DFT results

We ran r2SCAN meta-GGA on InTl5Au6Ba2 (space group Pm) and found that its D(E) averaged from about 0.4 eV below to about 0.4 eV above EF is 0.379 states/eV per atom and its formation energy referenced to the Pmmn phases of BaAu3In3 and BaAu3Tl3 is 0.813 meV per atom.
We ran HSE06 hybrid DFT on N-site O in NiLaN (space group P4_2/mmc) (1 in 8) and found that its D(E) averaged from about 0.4 eV below to about 0.4 eV above EF is 0.186 states/eV per atom.
We ran rev-vdW-DF2 on Al2Ru3Cr (space group Cmmm) and found that its D(E) averaged from about 0.4 eV below to about 0.4 eV above EF is 0.650 states/eV per atom, its spin polarisation of the electronic states near the Fermi level is 36.63 % and its largest on-site spin moment is 0.982 μ_B.
We ran DFT (PBEsol) on Bi2AlZr3Hf3 (space group P-62m) and found that its D(E) averaged from about 0.4 eV below to about 0.4 eV above EF is 0.438 states/eV per atom.